Compound & Symmetry & System & Method & off-centre shift of aluminum relative to the lattice site [Å] \\
\hline
monoclinic HfO2 & P21/c & Al on Hf's site, charge +1 & r²SCAN & 0.46 \\
gallium nitride (GaN) & - & aluminum on the gallium site (AlGa), electrically neutral & r²SCAN & 0.01 \\